{"formula": "Ta", "sg": "Im-3m, No. 229", "case": "crystal surface cut parallel to the (6 5 -1) plane, unreconstructed (110) vicinal", "xc": "LDA on rescaled PBEsol geometries", "remark": "not checked against measurements", "surface formation energy [J m-2]": 2.8}
{"formula": "polar o-phase (Pca21) HfO2 (111) film with 4 layers of metal ions and vacuum on both sides", "case": "polarized along c, with F⁻ adsorbates on the positive surface and fluorine substituted for oxygen on the negative, each at a coverage of 1 per 45 Å²", "xc": "r²SCAN on r²SCAN+rVV10 geometries", "remark": "not checked against measurements", "surface formation energy (mean of both faces, relative to the crystal and free HF and H2O at 0 K) [J m-2]": 0.9, "excess energy over the bulk monoclinic (P21/c) polymorph and free HF and H2O molecules at 0 K [meV per cation]": 370.1, "energy of the parent bulk crystal relative to the bulk monoclinic (P21/c) phase [meV per cation]": 61.7, "energy change relative to the clean slab per surface charge pair added, with HF uptake and H2O release (negative if favourable) [eV]": -3.281, "vacuum-level shift on going from the negatively to the positively polarised face [eV]": 0.59}
{"formula": "free-standing (101) slab of tetragonal (P42/nmc) Hf0.5Zr0.5O2 with 5 cation layers", "case": "indexed on a 3.6 × 3.6 × 5.2 Å cell, Hf and Zr in alternate planes, with 1 × (3 O replaced by 2 N) on each face per 45 Å² cell", "xc": "PBEsol on r²SCAN+rVV10 geometries", "remark": "not checked against measurements; it may have no barrier to the lower form; only metastable", "surface formation energy (mean of both faces, relative to the crystal and free NH3 and H2O at 0 K) [J m-2]": 2.9, "excess energy over the bulk monoclinic (P21/c) polymorph and free NH3 and H2O molecules at 0 K [meV per cation]": 916.9, "ΔE per 3 O → 2 N substitution (vs. bare film, NH3 in, H2O out, negative if favorable) [eV]": 4.678, "vacuum-level difference ΔE_vac between the two sides (absolute value) [eV]": 0.33}
{"formula": "vacuum-separated ZrO2 (-111) slab containing 8 cation layers and constructed from the monoclinic structure (space group P21/c)", "case": "clean slab with optimized in-plane lattice vectors, areas as cleaved", "xc": "r²SCAN+rVV10", "remark": "not checked against measurements", "surface formation energy (mean of both faces) [J m-2]": 1.3, "relative energy with the bulk monoclinic (P21/c) phase set to zero [meV per cation]": 232.5, "vacuum-level difference ΔE_vac between the two sides (absolute value) [eV]": 0.00}
{"formula": "free-standing TiO2(110) thin film (rutile, P42/mnm, 4 cation layers)", "case": "2×1 lateral supercell (A = 38 Å²), top and bottom surfaces each carrying 2 H2O", "xc": "PBEsol on r²SCAN+rVV10 geometries", "remark": "the same calculation in r2SCAN+rVV10 missed its lab check", "surface formation energy (mean of both faces, relative to the crystal and free H2O at 0 K) [J m-2]": -0.3, "average adsorption energy E_ads per H2O molecule, referenced to the clean slab (negative if favourable) [eV]": -0.976}
{"formula": "a free-standing (001) film of 6 cation layers cut from β (C2/m) Ga2O3", "case": "indexed on a 12.2 × 3.0 × 5.8 Å cell, 2×1 cell, with 4 HF taken up on each face per 37 Å² cell", "xc": "one-shot HSE06 on r²SCAN+rVV10 orbitals and geometries", "remark": "not checked against measurements", "surface formation energy (mean of both faces, relative to the crystal and free HF at 0 K) [J m-2]": -0.9, "energy relative to the bulk β (C2/m) phase and free HF at 0 K [meV per cation]": -166.2, "average adsorption energy E_ads per HF molecule, referenced to the clean slab (negative if favourable) [eV]": -1.340}
{"formula": "Si2Ta", "sg": "P6422, No. 181", "case": "(11-21) facet, outer planes as cut: Si/TaSi/TaSi2/TaSi at depths of 0.0/0.1/0.4/0.8 Å", "xc": "optB88-vdW//rev-vdW-DF2", "remark": "not checked against measurements", "surface formation energy [J m-2]": 2.0}
{"formula": "unsupported (11-20) slab of corundum-type α-Al2O3 (space group R-3c) containing 5 cation layers", "case": "clean slab, indexed to a 4.8 × 4.8 × 13.0 Å bulk cell", "xc": "one-shot HSE06 on r²SCAN+rVV10 orbitals and geometries", "remark": "not checked against measurements", "surface formation energy (mean of both faces) [J m-2]": 2.1, "energy relative to the bulk α (corundum, R-3c) phase [meV per cation]": 471.7}
{"formula": "free-standing (01-11) film of 6 cation layers cut from hexagonal (P-3m1) La2O3", "case": "bare slab, lateral cell dimensions optimized, areas based on the original cut, indices in the 3.9 × 3.9 × 6.1 Å basis", "xc": "HSE06 on r²SCAN+rVV10 geometries", "remark": "not checked against measurements", "surface formation energy (mean of both faces) [J m-2]": 0.7, "energy relative to the bulk hexagonal (P-3m1) phase [meV per cation]": 185.6, "vacuum-level difference ΔE_vac between the two sides (absolute value) [eV]": 0.00}
{"formula": "free-standing wurtzite (P6_3mc) AlN(11-20) slab with 12 cation layers", "case": "uncovered surfaces", "xc": "r²SCAN on r²SCAN+rVV10 geometries", "remark": "not checked against measurements", "surface formation energy (mean of both faces) [J m-2]": 2.5, "ΔE vs. bulk WZ (P63mc) [meV per cation]": 353.0, "vacuum-level difference ΔE_vac between the two sides (absolute value) [eV]": 0.00}
{"formula": "a free-standing (100) film of 4 cation layers cut from rutile (P42/mnm) SnO2", "case": "bare", "xc": "r²SCAN+rVV10", "remark": "not checked against measurements", "surface formation energy (mean of both faces) [J m-2]": 1.7, "relative energy with respect to the bulk rutile phase (P42/mnm) [meV per cation]": 795.7, "vacuum-level difference ΔE_vac between the two sides (absolute value) [eV]": 0.01}
{"formula": "AlMo3", "sg": "Pm-3n, No. 223", "case": "(111) facet, outer planes as cut: Al/Mo3/Al/Mo3 at depths of 0.0/0.7/1.4/2.1 Å", "xc": "optB88-vdW//rev-vdW-DF2", "remark": "not checked against measurements", "surface formation energy (at mid-range chemical potentials) [J m-2]": 3.0}
{"formula": "a free-standing (10-10) film of 7 cation layers cut from wurtzite (P63mc) GaN", "case": "bare", "xc": "PBEsol on r²SCAN+rVV10 geometries", "remark": "not checked against measurements", "surface formation energy (mean of both faces) [J m-2]": 1.8, "ΔE vs. bulk WZ (P63mc) [meV per cation]": 261.0, "vacuum-level difference ΔE_vac between the two sides (absolute value) [eV]": 0.00}
{"formula": "AlNi", "sg": "Pm-3m, No. 221", "case": "(401) facet, Al-terminated (100) vicinal, no reconstruction, lowest-energy step termination at mid-range μ in PBEsol, lowest CN = 8 (Al), Al step excess of −0.5 atoms per period over bulk and terrace contributions", "xc": "RPBE on rescaled PBEsol geometries", "remark": "not checked against measurements", "surface formation energy (chemical potentials midway between the pure elements' limits) [J m-2]": 1.8}